Computed values

Within r²SCAN shifted to the HSE06 gap with spin–orbit coupling, rhombohedral F3 Li1 Pb1 (R3c) is found to have a n_∞ of 1.82, a high-frequency relative permittivity of 3.30, a real refractive index (589 nm) of 1.85, a zero-frequency electronic birefringence Δn(0) of 0.003, a Δn at 589 nm of 0.004 and an Abbe value of 32.

Within HSE06, RuI3 (R-3) is found to have a maximum absolute local magnetic moment on Ru (atomic-sphere integration) of 0.80 μB.

Within r²SCAN+rVV10, Y8GeTe3Se3 (R-3m) is found to have a theoretical energy band gap of 0.00 eV.

Within r2SCAN, orthorhombic Cu5 Pt5 Y2 (Pmmm) is found to have a ⟨q_Bader⟩(Y) of 1.91 e, a ⟨q_Bader⟩(Pt) of -0.82 e and a ⟨q_Bader⟩(Cu) of 0.06 e.